{"compound": "MgCuGa₂", "space_group": "Cmcm", "method": "r2SCAN meta-GGA", "E_f [eV/atom]": -0.19}
{"compound": "Er2Co(SO4)2(TeO3)2", "space_group": "P-1", "method": "r2SCAN+U", "E_f [eV/atom]": -2.15}
{"compound": "YPt2Au3", "space_group": "Imm2", "method": "r2SCAN meta-GGA", "E_f [eV/atom]": -0.65}
{"compound": "TmCrCl₆", "space_group": "C2", "method": "r2SCAN+U+rVV10", "E_f [eV/atom]": -2.00}
{"compound": "C₁₂H₈O₄Pb", "space_group": "C2/c", "method": "r2SCAN+rVV10", "E_f [eV/atom]": -0.33}
{"compound": "LaYIn₂", "space_group": "Pmmm", "method": "r2SCAN meta-GGA", "E_f [eV/atom]": -0.64}
{"compound": "CuCrHfS₄", "space_group": "P2", "method": "r2SCAN meta-GGA", "E_f [eV/atom]": -1.17}
{"compound": "Ba₂Mg₁₆Ag", "space_group": "R3m", "method": "r2SCAN meta-GGA", "E_f [eV/atom]": -0.06}
{"compound": "La₃Al₄Ge₄", "space_group": "C2/m", "method": "r2SCAN meta-GGA", "E_f [eV/atom]": -0.59}
{"compound": "La₅Sc₄", "space_group": "I4/mmm", "method": "r2SCAN meta-GGA", "E_f [eV/atom]": 0.08}
{"compound": "MgTaPd2", "space_group": "P4/mmm", "method": "r2SCAN meta-GGA", "E_f [eV/atom]": -0.47}
{"compound": "Hf₄C₃S", "space_group": "P6₃/mmc", "method": "r2SCAN meta-GGA", "E_f [eV/atom]": -1.28}